Calculated properties

a shorted capacitor of wurtzite AlN (0001) between Co(0001) electrodes, 8 cation planes thick, hcp Co strained to fit the film, abrupt single-domain model
functional: PBEsol on r2SCAN+rVV10 geometries
remark: the same calculation in HSE06 missed its lab check; an electrode reconstructed
Φ$_{n}$ (P pointing away from the interface): 2.44 eV
E$_{C}$ − E$_{F}$ at the interface that the polarisation points towards: 2.53 eV
p-type SBH (polarization away from the interface): 1.78 eV
hole Schottky barrier height with polarization pointing toward the interface: 1.69 eV

a shorted capacitor of polar (Pca21) Hf0.5Zr0.5O2 (001) between Al(111) electrodes, 8 cation planes thick, ordered alloy, fcc Al strained to fit the film, abrupt single-domain model, polarization counted from cubic fluorite
functional: TASK on r2SCAN+rVV10 geometries
remark: the same calculation in HSE06 missed its lab check; the electrode is strained by up to 6.9%
Φ$_{n}$ (P pointing away from the interface): 1.75 eV
E$_{C}$ − E$_{F}$ at the interface that the polarisation points towards: 1.83 eV
p-type SBH (polarization away from the interface): 3.57 eV
hole Schottky barrier height with polarization pointing toward the interface: 3.49 eV

shorted FeCAP made of (001)-oriented Pca21 Hf$_{0.5}$Zr$_{0.5}$O$_{2}$ and W(110) electrodes, 8 cation planes thick, ordered alloy, bcc W strained to fit the film, abrupt single-domain model, polarization counted from cubic fluorite, with 1/2 O added and 1/2 H added for each outermost cation at its top interface, polarized away from the top interface
functional: PBEsol with a finer k-mesh on r2SCAN+rVV10 geometries
remark: the same calculation in HSE06 missed its lab check
Φ$_{n}$ (P pointing away from the interface): 1.41 eV
E$_{C}$ − E$_{F}$ at the interface that the polarisation points towards: 1.62 eV
p-type SBH (polarization away from the interface): 2.63 eV
hole Schottky barrier height with polarization pointing toward the interface: 2.42 eV

shorted metal/AlN/metal structure ((0001)-oriented wurtzite film, Re(0001) electrodes), 8 cation planes thick, hcp Re strained to fit the film, abrupt single-domain model
functional: PBEsol on r2SCAN+rVV10 geometries
remark: the same calculation in HSE06 missed its lab check
Φ$_{n}$ (P pointing away from the interface): 2.11 eV
E$_{C}$ − E$_{F}$ at the interface that the polarisation points towards: 2.38 eV
p-type SBH (polarization away from the interface): 2.12 eV
hole Schottky barrier height with polarization pointing toward the interface: 1.86 eV

tetragonal (P4mm) BaTiO$_{3}$(001) sandwiched between short-circuited Pt(001) electrodes, 13 cation planes thick, ending in BaO, fcc Pt strained to fit the film, abrupt single-domain model
functional: HSE06 band edges on the r2SCAN+rVV10 line-up
remark: this method missed its lab check
Φ$_{n}$ (P pointing away from the interface): 0.98 eV
E$_{C}$ − E$_{F}$ at the interface that the polarisation points towards: 1.41 eV
p-type SBH (polarization away from the interface): 2.36 eV
hole Schottky barrier height with polarization pointing toward the interface: 1.93 eV

shorted HfO$_{2}$-based FeCAP (Pca21 phase, (001) orientation) with NiSi$_{2}$(001) electrodes terminated by silicon, single-domain film of 8 cation layers, abrupt interfaces, fluorite NiSi$_{2}$ coherently strained to the film, cubic fluorite as the polarization reference
functional: RPBE on r2SCAN+rVV10 geometries
remark: the same calculation in HSE06 missed its lab check; the electrode is strained by up to 6.7%; an electrode reconstructed
Φ$_{n}$ (P pointing away from the interface): 1.68 eV
E$_{C}$ − E$_{F}$ at the interface that the polarisation points towards: 1.47 eV
p-type SBH (polarization away from the interface): 2.85 eV
hole Schottky barrier height with polarization pointing toward the interface: 3.06 eV

a shorted capacitor of tetragonal (P4mm) KNbO3 (001) between SrO-ended SrIrO3(001) electrodes, 17 cation planes thick, ending in NbO2, cubic perovskite SrIrO3 strained to fit the film, abrupt single-domain model
functional: TASK on r2SCAN+rVV10 geometries
remark: the same calculation in HSE06 missed its lab check; sensitive to the k-mesh; carriers spilled into the film in r2SCAN+rVV10, so barriers and fields reflect a pinned band edge, not the interface
Φ$_{n}$ (P pointing away from the interface): 0.19 eV
E$_{C}$ − E$_{F}$ at the interface that the polarisation points towards: -0.55 eV
p-type SBH (polarization away from the interface): 2.24 eV
hole Schottky barrier height with polarization pointing toward the interface: 2.99 eV

a shorted capacitor of tetragonal (P4mm) KNbO3 (001) between NbO2-ended SrNbO3(001) electrodes, 17 cation planes thick, ending in KO, cubic perovskite SrNbO3 strained to fit the film, abrupt single-domain model, polarity named as it started
functional: LDA on r2SCAN+rVV10 geometries
remark: the same calculation in HSE06 missed its lab check; the film lost most of its polarization as it relaxed; sensitive to the k-mesh; carriers spilled into the film in r2SCAN+rVV10, so barriers and fields reflect a pinned band edge, not the interface; rough, as the potential in the film isn't linear
Φ$_{n}$ (P pointing away from the interface): -0.49 eV
E$_{C}$ − E$_{F}$ at the interface that the polarisation points towards: -0.49 eV
p-type SBH (polarization away from the interface): 1.98 eV
hole Schottky barrier height with polarization pointing toward the interface: 1.97 eV

TiN/o-ZrO$_{2}$/TiN stack in short circuit ((001)-oriented Pca2_1 film, Ti-terminated (111) electrodes), single-domain slab with 8 cation planes, rock-salt-structured TiN strained to match it, abrupt contacts, P = 0 for cubic fluorite
functional: r2SCAN+rVV10
remark: the same calculation in HSE06 missed its lab check; a band edge is near the Fermi level in r2SCAN+rVV10, so carriers may spill into the film
Φ$_{n}$ (P pointing away from the interface): 0.85 eV
E$_{C}$ − E$_{F}$ at the interface that the polarisation points towards: 0.23 eV
p-type SBH (polarization away from the interface): 3.59 eV
hole Schottky barrier height with polarization pointing toward the interface: 4.21 eV

polar o-phase (Pca21) ZrO$_{2}$(001) with RhAl(110) top and bottom contacts shorted together, monodomain ferroelectric 8 cation layers thick, CsCl-phase RhAl strained to be commensurate with it, sharp interfaces, zero of polarization at cubic fluorite
functional: PBEsol on r2SCAN+rVV10 geometries
remark: the same calculation in HSE06 missed its lab check
Φ$_{n}$ (P pointing away from the interface): 1.40 eV
E$_{C}$ − E$_{F}$ at the interface that the polarisation points towards: 1.60 eV
p-type SBH (polarization away from the interface): 2.44 eV
hole Schottky barrier height with polarization pointing toward the interface: 2.24 eV

Mo(110)/wz-AlN(0001)/Mo(110) heterostructure under short-circuit conditions, 6 cation layers thick, bcc Mo strained to match the film, abrupt interfaces, single domain
functional: LDA on r2SCAN+rVV10 geometries
remark: the same calculation in HSE06 missed its lab check; the film is so thin that its interfaces distort its middle
Φ$_{n}$ (P pointing away from the interface): 1.95 eV
E$_{C}$ − E$_{F}$ at the interface that the polarisation points towards: 2.54 eV
p-type SBH (polarization away from the interface): 2.40 eV
hole Schottky barrier height with polarization pointing toward the interface: 1.80 eV

(001)-oriented ferroelectric BaTiO$_{3}$ film (P4mm) sandwiched between short-circuited cobalt-terminated CoAl(001) electrodes, BaO-terminated film of 17 cation planes, CoAl electrodes (CsCl structure) coherently strained to the film, sharp interfaces, monodomain
functional: LDA on r2SCAN+rVV10 geometries
remark: the same calculation in HSE06 missed its lab check; sensitive to spin; carriers spilled into the film in r2SCAN+rVV10, so barriers and fields reflect a pinned band edge, not the interface
Φ$_{n}$ (P pointing away from the interface): 0.37 eV
E$_{C}$ − E$_{F}$ at the interface that the polarisation points towards: -0.21 eV
p-type SBH (polarization away from the interface): 1.39 eV
hole Schottky barrier height with polarization pointing toward the interface: 1.97 eV

wurtzite AlN(0001) film sandwiched between Ti-terminated TiN(111) electrodes under short-circuit conditions, 8 cation monolayers, single-domain state, abrupt contacts to rs-TiN strained onto the film
functional: HSE06 band edges on the r2SCAN+rVV10 line-up
remark: this method missed its lab check; sensitive to spin
Φ$_{n}$ (P pointing away from the interface): 2.21 eV
E$_{C}$ − E$_{F}$ at the interface that the polarisation points towards: 2.58 eV
p-type SBH (polarization away from the interface): 3.47 eV
hole Schottky barrier height with polarization pointing toward the interface: 3.10 eV

wurtzite Al$_{0.75}$Sc$_{0.25}$N(0001) film sandwiched between N-terminated ZrN(111) electrodes under short-circuit conditions, 8 cation monolayers, zigzag-chain minority-cation order, rs-ZrN epitaxially strained to the film, single-domain state
functional: PBEsol on r2SCAN+rVV10 geometries
remark: the same calculation in HSE06 missed its lab check; an electrode reconstructed; an interface reacted
Φ$_{n}$ (P pointing away from the interface): 2.64 eV
E$_{C}$ − E$_{F}$ at the interface that the polarisation points towards: 2.14 eV
p-type SBH (polarization away from the interface): 0.74 eV
hole Schottky barrier height with polarization pointing toward the interface: 1.23 eV

a shorted capacitor of wurtzite AlN (0001) between Pd(111) electrodes, 8 cation planes thick, fcc Pd strained to fit the film, abrupt single-domain model
functional: TASK on r2SCAN+rVV10 geometries
remark: the same calculation in HSE06 missed its lab check
Φ$_{n}$ (P pointing away from the interface): 4.53 eV
E$_{C}$ − E$_{F}$ at the interface that the polarisation points towards: 4.10 eV
p-type SBH (polarization away from the interface): 1.47 eV
hole Schottky barrier height with polarization pointing toward the interface: 1.90 eV

shorted capacitor of wurtzite Al0.67Sc0.33N (0001) on Ti-ended TiN(111) and under Ru(0001), 8 cation planes thick, ordered alloy with zigzag chains of the rarer cation, rock-salt TiN and hcp Ru strained to fit the film, abrupt single-domain model, polarized away from the top interface
functional: r2SCAN+rVV10
remark: the same calculation in HSE06 missed its lab check; the bottom electrode is strained by up to 5.6%
Φ$_{n}$ (P pointing away from the interface): 1.63 eV
E$_{C}$ − E$_{F}$ at the interface that the polarisation points towards: 1.73 eV
p-type SBH (polarization away from the interface): 1.70 eV
hole Schottky barrier height with polarization pointing toward the interface: 1.60 eV

tetragonal BaTiO$_{3}$(001) film (space group P4mm) between two short-circuited RuO$_{2}$-terminated SrRuO$_{3}$(001) electrodes, 9 cation planes thick, ending in BaO, cubic perovskite SrRuO3 strained to fit the film, abrupt single-domain model, polarity named as it started
functional: PBEsol on r2SCAN+rVV10 geometries
remark: the same calculation in HSE06 missed its lab check; the film is so thin that its interfaces distort its middle; the film lost most of its polarization as it relaxed
Φ$_{n}$ (P pointing away from the interface): 0.46 eV
E$_{C}$ − E$_{F}$ at the interface that the polarisation points towards: 0.40 eV
p-type SBH (polarization away from the interface): 1.32 eV
hole Schottky barrier height with polarization pointing toward the interface: 1.38 eV

a shorted capacitor of polar (Pca21) Hf0.5Zr0.5O2 (111) between Ru(0001) electrodes, 6 cation planes thick, ordered alloy, at +1% biaxial strain, hcp Ru strained to fit the film, abrupt single-domain model, polarization counted from cubic fluorite
functional: RPBE on r2SCAN+rVV10 geometries
remark: the same calculation in HSE06 missed its lab check
Φ$_{n}$ (P pointing away from the interface): 1.63 eV
E$_{C}$ − E$_{F}$ at the interface that the polarisation points towards: 1.81 eV
p-type SBH (polarization away from the interface): 2.47 eV
hole Schottky barrier height with polarization pointing toward the interface: 2.29 eV

a shorted capacitor of tetragonal (P4mm) PbTiO3 (001) between Pt(001) electrodes, 17 cation planes thick, ending in PbO, fcc Pt strained to fit the film, abrupt single-domain model, with La in place of all the outermost cations at its top interface, polarized away from the top interface
functional: PBEsol with a finer k-mesh on r2SCAN+rVV10 geometries
remark: the same calculation in HSE06 missed its lab check; a band edge is near the Fermi level in r2SCAN+rVV10, so carriers may spill into the film
Φ$_{n}$ (P pointing away from the interface): 1.51 eV
E$_{C}$ − E$_{F}$ at the interface that the polarisation points towards: 0.78 eV
p-type SBH (polarization away from the interface): 0.16 eV
hole Schottky barrier height with polarization pointing toward the interface: 0.90 eV

VN/o-ZrO$_{2}$/VN stack in short circuit ((001)-oriented Pca2_1 film, N-terminated (111) electrodes), single-domain slab with 8 cation planes, rock-salt-structured VN strained to match it, abrupt contacts, P = 0 for cubic fluorite
functional: PBEsol with a finer k-mesh on r2SCAN+rVV10 geometries
remark: the same calculation in HSE06 missed its lab check; the electrode is strained by up to 5.0%; an electrode reconstructed
Φ$_{n}$ (P pointing away from the interface): 1.77 eV
E$_{C}$ − E$_{F}$ at the interface that the polarisation points towards: 2.23 eV
p-type SBH (polarization away from the interface): 2.12 eV
hole Schottky barrier height with polarization pointing toward the interface: 1.65 eV

tetragonal (P4mm) BaTiO$_{3}$(001) sandwiched between short-circuited V(001) electrodes, 16 cation planes thick, ending in TiO2 below and BaO above, bcc V strained to fit the film, abrupt single-domain model, polarized away from the top interface
functional: LDA on r2SCAN+rVV10 geometries
remark: the same calculation in HSE06 missed its lab check; the electrode is strained by up to 5.9%; carriers spilled into the film in r2SCAN+rVV10, so barriers and fields reflect a pinned band edge, not the interface
Φ$_{n}$ (P pointing away from the interface): -0.42 eV
E$_{C}$ − E$_{F}$ at the interface that the polarisation points towards: -0.06 eV
p-type SBH (polarization away from the interface): 2.20 eV
hole Schottky barrier height with polarization pointing toward the interface: 1.84 eV

tetragonal PbTiO$_{3}$(001) film (space group P4mm) between two short-circuited RuO$_{2}$-terminated SrRuO$_{3}$(001) electrodes, 17 cation planes with PbO outermost, ε$_{biaxial}$ = -1%, SrRuO$_{3}$ (Pm-3m perovskite) strained to the film's in-plane cell, sharp-interface monodomain model
functional: HSE06 band edges on the r2SCAN+rVV10 line-up
remark: this method missed its lab check; sensitive to spin; carriers spilled into the film in r2SCAN+rVV10, so barriers and fields reflect a pinned band edge, not the interface
Φ$_{n}$ (P pointing away from the interface): 1.92 eV
E$_{C}$ − E$_{F}$ at the interface that the polarisation points towards: 0.38 eV
p-type SBH (polarization away from the interface): 0.99 eV
hole Schottky barrier height with polarization pointing toward the interface: 2.53 eV

a shorted capacitor of wurtzite AlN (0001) between WSi2(110) electrodes, 8 cation planes thick, tetragonal WSi2 strained to fit the film, abrupt single-domain model
functional: RPBE on r2SCAN+rVV10 geometries
remark: the same calculation in HSE06 missed its lab check; an electrode reconstructed
Φ$_{n}$ (P pointing away from the interface): 2.29 eV
E$_{C}$ − E$_{F}$ at the interface that the polarisation points towards: 2.61 eV
p-type SBH (polarization away from the interface): 2.06 eV
hole Schottky barrier height with polarization pointing toward the interface: 1.73 eV

W(110)/wz-AlN(0001)/W(110) heterostructure under short-circuit conditions, 8 cation layers thick, bcc W strained to match the film, abrupt interfaces, single domain
functional: PBEsol with a finer k-mesh on r2SCAN+rVV10 geometries
remark: the same calculation in HSE06 missed its lab check
Φ$_{n}$ (P pointing away from the interface): 1.71 eV
E$_{C}$ − E$_{F}$ at the interface that the polarisation points towards: 2.46 eV
p-type SBH (polarization away from the interface): 2.53 eV
hole Schottky barrier height with polarization pointing toward the interface: 1.78 eV

Mo(110)/wz-Al$_{0.67}$Sc$_{0.33}$N(0001)/Mo(110) heterostructure under short-circuit conditions, 8 cation planes thick, ordered alloy with zigzag chains of the rarer cation, bcc Mo strained to fit the film, abrupt single-domain model, with 2/3 N added for each outermost cation at its top interface, polarized away from the top interface
functional: r2SCAN+rVV10
remark: the same calculation in HSE06 missed its lab check; an electrode reconstructed
Φ$_{n}$ (P pointing away from the interface): 1.78 eV
E$_{C}$ − E$_{F}$ at the interface that the polarisation points towards: 1.37 eV
p-type SBH (polarization away from the interface): 1.44 eV
hole Schottky barrier height with polarization pointing toward the interface: 1.85 eV

(001)-oriented ferroelectric PbTiO$_{3}$ film (P4mm) sandwiched between short-circuited rhodium-terminated RhAl(001) electrodes, TiO$_{2}$-terminated film of 17 cation planes, RhAl electrodes (CsCl structure) coherently strained to the film, sharp interfaces, monodomain
functional: RPBE on r2SCAN+rVV10 geometries
remark: the same calculation in HSE06 missed its lab check; the electrode is strained by up to 7.8%; carriers spilled into the film in r2SCAN+rVV10, so barriers and fields reflect a pinned band edge, not the interface
Φ$_{n}$ (P pointing away from the interface): 0.68 eV
E$_{C}$ − E$_{F}$ at the interface that the polarisation points towards: -0.31 eV
p-type SBH (polarization away from the interface): 1.06 eV
hole Schottky barrier height with polarization pointing toward the interface: 2.04 eV

Ag(111)/wz-GaN(0001)/Ag(111) heterostructure under short-circuit conditions, 8 cation planes in the film, lattice mismatch taken up by straining the fcc silver, sharp-interface monodomain model
functional: PBEsol on r2SCAN+rVV10 geometries
remark: the same calculation in HSE06 missed its lab check; in GaN, electron barriers came out too high and hole barriers too low
Φ$_{n}$ (P pointing away from the interface): 1.54 eV
E$_{C}$ − E$_{F}$ at the interface that the polarisation points towards: 0.75 eV
p-type SBH (polarization away from the interface): 0.40 eV
hole Schottky barrier height with polarization pointing toward the interface: 1.20 eV

NbN/o-Hf$_{0.5}$Zr$_{0.5}$O$_{2}$/NbN stack in short circuit ((001)-oriented Pca2_1 film, N-terminated (111) electrodes), t$_{FE}$ = 8 cation layers, ordered cations, B1-NbN strained to the FE lattice, abrupt monodomain model, P vs. cubic fluorite
functional: r2SCAN+rVV10
remark: the same calculation in HSE06 missed its lab check; an electrode reconstructed
Φ$_{n}$ (P pointing away from the interface): 2.06 eV
E$_{C}$ − E$_{F}$ at the interface that the polarisation points towards: 3.47 eV
p-type SBH (polarization away from the interface): 2.64 eV
hole Schottky barrier height with polarization pointing toward the interface: 1.22 eV

wurtzite GaN(0001) film sandwiched between N-terminated TaN(111) electrodes under short-circuit conditions, 8 cation monolayers, single-domain state, abrupt contacts to rs-TaN strained onto the film
functional: self-consistent HSE06 on r2SCAN+rVV10 geometries
remark: the same calculation in HSE06 missed its lab check; an electrode reconstructed; in GaN, electron barriers came out too high and hole barriers too low; a hybrid is unreliable in the metal
Φ$_{n}$ (P pointing away from the interface): 1.77 eV
E$_{C}$ − E$_{F}$ at the interface that the polarisation points towards: 1.27 eV
p-type SBH (polarization away from the interface): 1.50 eV
hole Schottky barrier height with polarization pointing toward the interface: 1.99 eV

a shorted capacitor of wurtzite Ga0.67Sc0.33N (0001) between Nb-ended NbN(111) electrodes, 8 cation planes thick, ordered alloy with zigzag chains of the rarer cation, rock-salt NbN strained to fit the film, abrupt single-domain model
functional: PBEsol on r2SCAN+rVV10 geometries
remark: the same calculation in HSE06 missed its lab check; the electrode is strained by up to 6.2%
Φ$_{n}$ (P pointing away from the interface): 1.00 eV
E$_{C}$ − E$_{F}$ at the interface that the polarisation points towards: 0.83 eV
p-type SBH (polarization away from the interface): 2.05 eV
hole Schottky barrier height with polarization pointing toward the interface: 2.23 eV

a shorted capacitor of polar (Pca21) Hf0.5Zr0.5O2 (001) between Mo(110) electrodes, 8 cation planes thick, ordered alloy, bcc Mo strained to fit the film, abrupt single-domain model, polarization counted from cubic fluorite, with La in place of all the outermost cations and 1/2 O removed for each outermost cation at its top interface, polarized away from the top interface
functional: RPBE on r2SCAN+rVV10 geometries
remark: the same calculation in HSE06 missed its lab check
Φ$_{n}$ (P pointing away from the interface): 2.04 eV
E$_{C}$ − E$_{F}$ at the interface that the polarisation points towards: 1.27 eV
p-type SBH (polarization away from the interface): 2.10 eV
hole Schottky barrier height with polarization pointing toward the interface: 2.88 eV

(001)-oriented ferroelectric BaTiO$_{3}$ film (P4mm) sandwiched between short-circuited ruthenium-terminated RuAl(001) electrodes, 16 cation planes thick, ending in TiO2 below and BaO above, CsCl-type RuAl strained to fit the film, abrupt single-domain model, polarized toward the top interface
functional: TASK on r2SCAN+rVV10 geometries
remark: the same calculation in HSE06 missed its lab check; the electrode is strained by up to 5.9%; carriers spilled into the film in r2SCAN+rVV10, so barriers and fields reflect a pinned band edge, not the interface
Φ$_{n}$ (P pointing away from the interface): 0.74 eV
E$_{C}$ − E$_{F}$ at the interface that the polarisation points towards: -0.13 eV
p-type SBH (polarization away from the interface): 1.87 eV
hole Schottky barrier height with polarization pointing toward the interface: 2.74 eV